amorphous SiO$_{2}$ surface with Si-CH$_{3}$ species at an areal density of 4.1 nm⁻², surface C atom (bonded to 3 H and Si; 0.7 Å below the surface's top heavy atom; one of 6 alike) by r²SCAN on r²SCAN+rVV10 geometries (remark: one small patch, and a learned potential made the glass) -> Bader charge of C (ground state) -0.74 e, Bader charge of C (with the core hole, counting its charge) -1.43 e, range of the initial-state C 1s shifts over the like atoms (highest less lowest) 0.34 eV